hydrogen-passivated Si0.5Ge0.5(100)-2×1 surface (one H on each dimer atom), Cl atom (bonded to Si of the surface) of reacted GeCl4 (split into Cl3Ge (on Ge) and Cl (on Si)), coverage 0.82 per nm²
functional: HSE06 ΔSCF on r²SCAN+rVV10 geometries
remark: not checked against measurements; one random arrangement of the alloy; other products may be lower
EB(Cl 2p3/2) − EB(Cl 2p3/2, Cl bonded to Ge in GeCl4 gas): -2.75 eV